Computed values

[r²SCAN+D3(BJ)] AgBiBr2S in Cmcm, As incorporated on the S sublattice, on 1 of 6 sublattice sites: unit cell dimension a = 4.053 Å, cell length b = 13.99 Å, unit cell dimension c = 9.228 Å, mean dopant-site bond length (CN = 4) = 2.639 Å, change in average atomic volume = 0.864 %
[r²SCAN] CdP2 in Pna21, Au substituting for Cd, 1 in 8: unit cell dimension a = 9.869 Å, cell length b = 5.419 Å, unit cell dimension c = 5.160 Å, mean dopant-site bond length (CN = 4) = 2.478 Å, change in average atomic volume = -1.701 %
[r²SCAN] ordered Ta0.25Nb0.75As0.125P0.875 in Amm2, W incorporated on the Nb sublattice (site 4 of 4), on 1 of 12 sublattice sites: unit cell dimension a = 3.351 Å, cell length b = 6.677 Å, unit cell dimension c = 22.89 Å, mean dopant-site bond length (CN = 6) = 2.529 Å, change in average atomic volume = -0.766 %
[r²SCAN] Hg2MgTe3 in Cc, Sb incorporated on the Te sublattice (site 1 of 3), on 1 of 18 sublattice sites: unit cell dimension a = 8.011 Å, cell length b = 13.80 Å, unit cell dimension c = 8.050 Å, mean dopant-site bond length (CN = 4) = 2.740 Å, change in average atomic volume = -0.136 %
[r²SCAN] B5N3PAs in Imm2, Si substituting for P, 1 in 5: unit cell dimension a = 2.846 Å, cell length b = 2.868 Å, unit cell dimension c = 20.40 Å, mean dopant-site bond length (CN = 4) = 1.915 Å, change in average atomic volume = 0.007 %
[r²SCAN] ClNaO3 in P2_13, Sr incorporated on the Na sublattice, on 1 of 8 sublattice sites: unit cell dimension a = 6.587 Å, mean dopant-site bond length (CN = 6) = 2.548 Å, change in average atomic volume = 2.119 %
[r²SCAN] PtSe4Ti, In incorporated on the Ti sublattice in a sheet, on 1 of 6 sublattice sites: unit cell dimension a = 3.632 Å, cell length b = 6.127 Å, separation of the outermost nuclei along the surface normal = 3.297 Å, mean dopant-site bond length (CN = 6) = 2.718 Å, per-atom area change ΔA/A0 = 1.961 %
[r²SCAN+D3(BJ)] MoS2Te2Zr in Cm, Ta incorporated on the Zr sublattice, with 16.7% tantalum: unit cell dimension a = 13.20 Å, cell length b = 3.507 Å, unit cell dimension c = 6.133 Å, mean dopant-site bond length (CN = 3) = 2.436 Å, change in average atomic volume = -0.949 %
[r²SCAN] Au2Ba3In7 in R-3m, Ga incorporated on the Au sublattice, with 16.7% gallium: unit cell dimension a = 6.379 Å, unit cell dimension c = 29.06 Å, mean dopant-site bond length (CN = 6) = 2.904 Å, change in average atomic volume = 0.347 %
[r²SCAN] Pb4SSe2Te in P-1: unit cell dimension a = 4.396 Å, cell length b = 7.595 Å, unit cell dimension c = 7.621 Å
[r²SCAN] Co2Ga2Ge in P-3m1, Si incorporated on the Ga sublattice, on 1 of 12 sublattice sites: unit cell dimension a = 3.947 Å, unit cell dimension c = 4.887 Å, mean dopant-site bond length (CN = 11) = 2.606 Å, change in average atomic volume = -0.691 %
[r²SCAN+rVV10] ordered GeS0.375Se0.375Te0.25 in Cm: unit cell dimension a = 9.185 Å, cell length b = 7.627 Å, unit cell dimension c = 11.08 Å, density = 5.001 g cm⁻³, mean nearest-neighbor separation = 2.516 Å, ∠(a, c) of the conventional cell = 90.18 degrees
[PBEsol] CoPt2 in P-62m: unit cell dimension a = 7.286 Å, unit cell dimension c = 2.692 Å, density = 18.08 g cm⁻³, mean nearest-neighbor separation = 2.595 Å, shortest interatomic distance d_min = 2.547 Å
[r²SCAN] stannite-type Cu2HgSe4Sn, B incorporated on the Sn sublattice, on 1 of 4 sublattice sites: unit cell dimension a = 5.769 Å, unit cell dimension c = 11.30 Å, mean dopant-site bond length (CN = 4) = 2.116 Å, change in average atomic volume = -4.924 %
[r²SCAN] WPt3 in Pmmn: unit cell dimension a = 4.575 Å, cell length b = 5.488 Å, unit cell dimension c = 4.850 Å
[r²SCAN] CuPb2 in Fm-3m: unit cell dimension a = 6.703 Å, density = 10.54 g cm⁻³, mean nearest-neighbor separation = 2.902 Å, average distance from Pb to its 4 nearest neighbors = 2.902 Å
[r²SCAN] Ga2IrSc in P2_1/m, Zr incorporated on the Sc sublattice, on 1 of 8 sublattice sites: unit cell dimension a = 4.216 Å, cell length b = 6.547 Å, unit cell dimension c = 5.265 Å, mean dopant-site bond length (CN = 13) = 3.041 Å, change in average atomic volume = -0.192 %
[r²SCAN] AuRh3Y2 in R-3m, Ni incorporated on the Au sublattice, on 1 of 4 sublattice sites: unit cell dimension a = 5.382 Å, unit cell dimension c = 12.87 Å, mean dopant-site bond length (CN = 6) = 2.558 Å, change in average atomic volume = -1.760 %
[r²SCAN+D3(BJ)] HfZr2TiSe8 in P3m1: unit cell dimension a = 3.724 Å, unit cell dimension c = 24.53 Å
[PBEsol] Au3GeLa in Cm: unit cell dimension a = 7.279 Å, cell length b = 6.481 Å, unit cell dimension c = 5.369 Å, density = 12.75 g cm⁻³, mean nearest-neighbor separation = 2.653 Å, ∠(a, c) of the conventional cell = 124.4 degrees
[r²SCAN] Al16Ir7Ti6 in Fm-3m, Hg incorporated on the Al sublattice (13-fold site), on 1 of 16 sublattice sites: unit cell dimension a = 12.15 Å, mean dopant-site bond length (CN = 13) = 2.911 Å, change in average atomic volume = 1.651 %
[r²SCAN] Se4SnZn2 in I-42m: unit cell dimension a = 5.681 Å, unit cell dimension c = 11.21 Å
[r²SCAN] zinc-blende indium(III) nitride, Ni incorporated on the In sublattice, with 12.5% nickel: unit cell dimension a = 4.934 Å, mean dopant-site bond length (CN = 4) = 2.001 Å, change in average atomic volume = -3.882 %
[rev-vdW-DF2] graphite (carbon) in P6_3/mmc, substitutional Co (site 1 of 2), with 6.25% cobalt: unit cell dimension a = 2.539 Å, mean dopant-site bond length (CN = 3) = 1.654 Å, change in average atomic volume = 7.229 %